{"compound": "Si hopping along Si⁴⁺-O-Si⁴⁺ in amorphous SiO2, model A (across 1: Si-O-Si 119°)", "method": "PET-MAD (a learned potential)", "reaction energy ΔE for the diffusion step [eV]": -0.376, "Em [eV]": 0.758}
{"compound": "O/Ru(0001) (300 L O₂ at 600 K)", "method": "the mean of r2SCAN and BEEF-vdW", "differential adsorption energy ΔE_diff of the last O adatoms [eV]": -1.43, "average O adsorption energy [eV]": -2.30}